First-principles data

[r2SCAN meta-GGA] Mg segregated to the coincidence interface between Ru(0001) and N-terminated wurtzite AlN(000-1), areal solute density 1/0.76 nm⁻², commensurate 4:3 surface cells, θ = 30°, ε(AlN) = 0.5%, 0.5% (remark: not checked against measurements; an idealized interface, with no sites tried inside the AlN): E_seg,min (from a bulk Ru substitutional site, negative if bound) = -1.82 eV
[r²SCAN+rVV10] Sr/Ge co-doped zinc-blende GaN (8.33% Sr and 8.33% Ge, as fractions of cation sites), unstressed, disorder represented by a single Ga40Sr4Ge4N48 quasirandom cell (remark: not checked against measurements): energy relative to the wurtzite phase = 2.9 meV per formula unit
[r²SCAN+rVV10] Sb adatom on bare TiC(100): shortest distance to an C atom at the most stable adsorption site = 2.34 Å, vertical adatom height in the most favourable adsorption site, referenced to the clean surface's outermost atom = 1.96 Å, net atomic charge from Bader analysis at the most stable site = 0.27 e, absolute value of the Hirshfeld-projected spin moment on the adatom, most stable site = 0.00 Bohr magnetons
[HSE06 ΔSCF on r²SCAN+rVV10 geometries] pristine InP (110) facet, C atom (bonded to O and 2 C) of intact adsorbed hexafluoroacetylacetone (enol), areal coverage of 0.68 per square nanometer (remark: its lab check passed, but had no case like this): C 1s binding energy (referenced to the vacuum level of the adsorbate-free surface, calibrated to one measured line) = 291.16 eV
[HSE06 ΔSCF on r²SCAN+rVV10 geometries] bare amorphous HfO2 substrate, C atom (in C2H5O; bonded to 2 H, O and C) of reacted EtOH (split into C2H5O (on Hf) and H (on O)), areal coverage of 0.84 per square nanometer (remark: not checked against measurements; one small patch, and a learned potential made the glass; other products may be lower): C 1s CLS relative to the free EtOH molecule, C bound to 2 H, O and C = -0.71 eV
[LAK on r²SCAN geometries] amorphous In-Ga-Zn-O (In:Ga:Zn = 4:1:1), In atom (bonded to 5 O at 2.02 to 2.23 Å), defect-free, melt-quenched sample 6 (remark: such values missed their lab check, which had only other elements; a learned potential made the glass; the sign means little, as η is near 1): ¹¹⁵In quadrupolar coupling constant C_Q = -163 MHz
[DFT-LDA] rutile-type TiO2 with 1 C substituted for Ti per 16 formula units, stress-free, space group Cm, the ideal rutile cell's axes a ≤ b (remark: not checked against measurements; undoped rutile TiO2 comes out much too soft; includes local shifts around the defects): mean Ti polar displacement ⟨u_a⟩ = 0.007 Å, mean polar off-centring of titanium along the b axis = 0.042 Å, average Ti polar off-centering along c = 0.000 Å
[r²SCAN+rVV10//rev-vdW-DF2] the reaction Cu(hfac)(cod)* → Cu(hfac)* + cod* on Al/Cu-terminated θ-CuAl2(101), cod: 1,5-cyclooctadiene, hfac: hexafluoroacetylacetonate (remark: the same calculation in rev-vdW-DF2 missed its lab check; it probably has a faster way to split): forward barrier E_a,fwd, referenced to the adsorbed reactant = 0.58 eV, transition-state energy referenced to the vapour-phase reactant = -2.27 eV
[r²SCAN+rVV10] α-cristobalite SiO2(101) with 4.9 single silanols per nm², reaction O-H* + Co(acac)2 → O-Co(acac)* + Hacac (first ligand exchange), 1.63 nm² cell: new Co-O bond length in the product = 1.81 Å
[r²SCAN+rVV10//rev-vdW-DF2] loss of one H atom from adsorbed CH3CHCH2 to the Ir(211) surface, leaving CH2CHCH2* and H*, at a CO precoverage of 7.3 per nm², slab cell with a surface area of 1.09 nm² (remark: the same calculation in rev-vdW-DF2 missed its lab check on clean surfaces' barriers; the layer has a lower arrangement that the search missed; the barrier may be too high, as the path starts above the reactants' lowest state; the layer rearranges into a higher form than its reference, and a lower one may exist; any barrier to entering the layer is left out): transition-state energy referenced to the vapour-phase reactant = -1.38 eV
[r²SCAN+rVV10 on r²SCAN geometries] additional iron atom in the amorphous Al2O3 matrix, q = -1, midgap Fermi level, mean over the most stable site in each supercell (remark: not checked against measurements; a learned potential made the glass): solution energy with bulk iron as the reference state = 4.81 eV, E_sol vs. isolated Fe atom = -0.08 eV
[r2SCAN meta-GGA] amorphous InZnO_x (In/Zn = 1/2), Zn atom (bonded to 4 O; 3.69 Å from the defect) at interstitial H (charge -1; as a hydroxyl; nearest metals Zn at 2.2 Å, Zn at 2.5 Å, Zn at 2.6 Å, In at 2.8 Å and In at 2.9 Å) (remark: such values missed their lab check; a learned potential made the glass; it may ionize in a larger cell; metals trap two of the electrons, and in HSE06 such forms are almost never as stable as charge +1): nuclear quadrupole coupling constant C_Q of ⁶⁷Zn = 19.0 MHz, quadrupolar asymmetry parameter η_Q = 0.46
[r2SCAN meta-GGA] Al3Ir (P63/mmc), free-standing 0.6 nm diameter [2-1-10] nanowire, 8 atoms per repeat, as Al6Ir2, 300 K, current along the wire (remark: not checked against measurements): ballistic conductance G_b = 3.00 G₀, G_ballistic/A = 0.812 ×10¹⁵ S/m², ballistic conductance per area normalized to the bulk value = 3.46, σ/σ_bulk (same constant τ) = 4.61
[RPBE on r²SCAN geometries] HfC (Fm-3m), dissolved In, rich limits set by the pure elements or spontaneous vacancies, ignoring other compounds (remark: the same calculation in r2SCAN missed its lab check): equilibrium activation energy Q for diffusion via C vacancies in the Hf-rich limit, measured from its lowest-energy site = 3.44 eV, C-rich equilibrium activation enthalpy of diffusion via V_C, with its most stable site as the zero of energy = 6.80 eV
[r²SCAN on HSE06 geometries] α-Al2O3 (R-3c), Ca on Al's site next to F on O's site, charge +1, spin 1/2, about C1 symmetry, nucleus: Al with 6 O at 1.80 to 2.03 Å, 2.0 Å from the atom with the most spin (remark: the isotropic part lacks core polarization): isotropic ²⁷Al HFCC = -12.4 MHz, ²⁷Al dipolar hyperfine coupling b (A_∥ = a_iso + 2b) = -0.53 MHz
[PBEsol on HSE06 geometries] β-Ga2O3 (C2/m, #12), Li_Ga–N_O, charge +1, spin 1, on the Ga site with 4 O at a mean 1.84 Å and the O site with 3 Ga at a mean 1.91 Å, about C1 symmetry, nucleus: Ga with 5 O at 1.92 to 2.04 Å and 1 N at 2.20 Å, 2.2 Å from the atom with the most spin (remark: the isotropic part lacks core polarization): A_iso(⁶⁹Ga) = 74.3 MHz, b(⁶⁹Ga) (axial hf term, A∥ = a + 2b) = 8.63 MHz
[r2SCAN meta-GGA] amorphous GaZnO_x (Ga/Zn = 1/1), O atom (bonded to 3 Ga; 2.80 Å from the defect) at an O vacancy holding one H (charge -1; as H on metal; the missing O was bonded to 1 Ga and 3 Zn; nearest metals Ga at 1.8 Å, Zn at 2.6 Å, Zn at 2.6 Å, Zn at 2.7 Å and Ga at 2.8 Å) (remark: not checked against measurements; a learned potential made the glass; metals trap two of the electrons; includes a lasting rearrangement of the glass; without the cell's charged background, about 0.2 eV higher per unit of positive charge; with the core hole its sign may differ): initial-state O 1s core-level binding energy shift relative to the O average in the defect-free film = 0.71 eV, initial-state O 1s core-level shift (CLS) from the same atom's binding energy in the pristine structure = 0.04 eV
[r2SCAN meta-GGA] HfAl3 (I4/mmm, #139), C_i–v_Hf, D0_22 structure (remark: not checked against measurements; probably only metastable against splitting into two defects): relative formation energy of C (most stable site = 0) under extreme Al-rich conditions, at which a native defect forms at no energy cost = 0.70 eV, relative formation energy of C (most stable site = 0) under extreme Hf-rich conditions, at which a native defect forms at no energy cost = 3.12 eV, E_f − E_f,min for C sites at mid-range chemical potentials = 1.91 eV
[HSE06 on r²SCAN geometries] amorphous GaZnO_x (Ga/Zn = 2/1), O atom (bonded to 3 Ga; 2.84 Å from the defect) at an O vacancy (charge +2; the missing O was bonded to 2 Ga and 1 Zn; nearest metals Zn at 1.9 Å, Ga at 2.5 Å, Ga at 2.8 Å, Ga at 2.8 Å and Ga at 3.2 Å) (remark: such values missed their lab check; a learned potential made the glass): electric quadrupole coupling constant C_Q of the O-17 nucleus = 6.36 MHz
[DD-r²SCAN] ZrHfO4 (Pc, #7), C_O–H_i, on the O sublattice with 1 Hf and 2 Zr neighbours, average bond length 2.11 Å, total magnetization 0 μB for q = +1 and 1 μB for q = 0 (remark: a lower electronic state was found; one charge is never the lowest (negative U); such values missed their lab check): vertical optical ionization energy, electron to the conduction band, initial charge state 0 = 5.42 eV
[r2SCAN meta-GGA] RuSi (Pm-3m, #221), Hf dissolved, element-rich limits at μ_i = μ_i(pure element) or where a vacancy formation energy reaches zero, other compounds neglected (remark: this method missed its lab check; may not be converged with the cell's size; this route is in doubt): Ru-rich equilibrium activation enthalpy of diffusion via V_Ru, with its most stable site as the zero of energy = 6.10 eV, equilibrium activation energy Q for diffusion via Ru vacancies in the Si-rich limit, measured from its lowest-energy site = 5.29 eV
[r²SCAN on HSE06 geometries] 4H-SiC (P63mc), Mg on Si's site next to interstitial C, 4H polytype, charge +1, spin 1/2, on the quasi-cubic site of Si, about Cs symmetry, nucleus: Si with 4 C at 1.87 to 1.95 Å, 3.04 Å from the atom with the most spin, mean of 2 alike (remark: the isotropic part lacks core polarization): isotropic HFCC of ²⁹Si = -13.6 MHz, anisotropic ²⁹Si hyperfine constant b (A∥ = a + 2b) = -2.26 MHz
[PBEsol on rescaled r²SCAN geometries] one additional He atom incorporated in an amorphous Ti35Al15N50 matrix, in one cell, at the most stable site, with nearby atoms N 2.40, N 2.44, N 2.47, Al 2.51, N 2.64, Al 2.73, N 2.73, Al 2.86, Ti 2.92, Ti 2.94, Ti 2.97, Ti 2.98, Ti 3.17, Ti 3.47, Ti 3.69 Å away, without zero-point energy (remark: not checked against measurements; the glass itself settled at a site, which makes this unsure; a learned potential made the glass): minimum solution energy per He atom, referenced to gaseous He = 0.58 eV
[optB88-vdW//rev-vdW-DF2] reaction Ru(EtCp)2* → Ru(cyclo[C(CHCH3)CHCHCHCH])(EtCp)* + H* on Ru(0001) precovered with 7.5 CO per nm², slab cell with a surface area of 1.59 nm² (remark: the same calculation in rev-vdW-DF2 missed its lab check on clean surfaces' barriers): forward barrier E_a,fwd, referenced to the adsorbed reactant = 0.64 eV, transition-state energy relative to that on the clean surface, both referenced to the gas phase = -0.27 eV